the hafnium niobium tantalum germanide HfNbTa2Ge2 (No. 63) was studied in DFT (r2SCAN) (remark: doubtful: the cell and its end members may not have kept one structure), where its ΔE_mix vs. I4/mmm HfTaGe and I4/mmm NbTaGe equals -7.108 meV/atom. Within rev-vdW-DF2, the hafnium niobium tantalum germanide HfNb3Ta4Ge4 (No. 38) (remark: doubtful: it includes the strain energy of another functional's geometry) is found to have a ΔE_mix vs. I4/mmm HfTaGe and I4/mmm NbTaGe of -6.670 meV/atom.